{"compound": "GaAl3AsP3", "space_group": "P3m1, #156", "method": "GGA-PBEsol", "formation energy [eV/atom]": -0.50}
{"compound": "Ba2ScAsO6", "space_group": "Fm-3m", "method": "SCAN", "remark": "doubtful: it includes the strain energy of another functional's geometry", "formation energy [eV/atom]": -2.91}
{"compound": "YAlTe3", "space_group": "P21/m, #11", "method": "PET-OMAD-S+D3(BJ) (machine-learned potential)", "formation energy [eV/atom]": -0.77}
{"compound": "HfZrMo4", "space_group": "F-43m, #216", "method": "PET-OMat-S (machine-learned potential)", "formation energy [eV/atom]": -0.15}
{"compound": "TlSiP", "space_group": "R3m, #160", "method": "GGA-PBEsol", "formation energy [eV/atom]": 0.19}
{"compound": "Ga2SiTe", "space_group": "I-42d, #122", "method": "PET-OMAD-S+D3(BJ) (machine-learned potential)", "formation energy [eV/atom]": -0.08}
{"compound": "LaY3TeSe3At4", "space_group": "Cm, #8", "method": "optB86b-vdW", "remark": "doubtful: it includes the strain energy of another functional's geometry", "formation energy [eV/atom]": -1.59}
{"compound": "Al5P2Sb3", "space_group": "R3m, #160", "method": "PET-MAD-S 1.6 (machine-learned potential)", "formation energy [eV/atom]": -0.36}
{"compound": "L12 ZrPt3", "method": "HSE", "formation energy [eV/atom]": -1.22, "expt.": "ZrPt3 (P63/mmc): formation enthalpy = -552 kJ/mol (298 K)"}
{"compound": "Y2SSe2", "space_group": "C2/m, #12", "method": "PET-MAD-S 1.6 (machine-learned potential)", "formation energy [eV/atom]": -2.28}
{"compound": "CsNaPbF6", "space_group": "P312, #149", "method": "GGA-PBEsol", "formation energy [eV/atom]": -2.40}
{"compound": "W2Mo2SSe7", "space_group": "P3m1, #156", "method": "LDA", "remark": "doubtful: it includes the strain energy of another functional's geometry", "formation energy [eV/atom]": -0.66}
{"compound": "TlInPBi", "space_group": "Cc, #9", "method": "rev-vdW-DF2", "remark": "doubtful: it includes the strain energy of another functional's geometry", "formation energy [eV/atom]": 0.13}
{"compound": "SnC5Si2", "space_group": "Amm2, #38", "method": "r²SCAN", "formation energy [eV/atom]": 1.02}
{"compound": "W3MoSe4Te4", "space_group": "Pmm2, #25", "method": "rVV10", "formation energy [eV/atom]": -0.24}
{"compound": "Ca3YLu2Rh6", "space_group": "Cmmm, #65", "method": "HSE", "formation energy [eV/atom]": -0.80}
{"compound": "Cu2Ge4Sb5As", "space_group": "Cm, #8", "method": "optB88-vdW", "remark": "doubtful: it includes the strain energy of another functional's geometry", "formation energy [eV/atom]": 0.09}
{"compound": "CaSnN2O8", "space_group": "C2/m, #12", "method": "PBEsol+D3(BJ)", "remark": "doubtful: it includes the strain energy of another functional's geometry", "formation energy [eV/atom]": -0.98}
{"compound": "CuNbVO6", "space_group": "P1", "method": "r²SCAN", "remark": "doubtful: it includes the strain energy of another functional's geometry", "formation energy [eV/atom]": -2.26}
{"compound": "LaYSbTe", "space_group": "R3m, #160", "method": "HSE", "formation energy [eV/atom]": -1.62}
{"compound": "Sn5SSe2Te2", "space_group": "R3m", "method": "GGA-PBEsol", "formation energy [eV/atom]": -0.38}
{"compound": "NbSi2C3", "space_group": "Imm2", "method": "RPA@r²SCAN", "formation energy [eV/atom]": 0.10}
{"compound": "ScAuTe3", "space_group": "Cmc21, #36", "method": "rVV10", "formation energy [eV/atom]": -0.48}
{"compound": "LaCuZn2Al", "space_group": "Imm2, #44", "method": "GGA-PBEsol", "formation energy [eV/atom]": -0.33}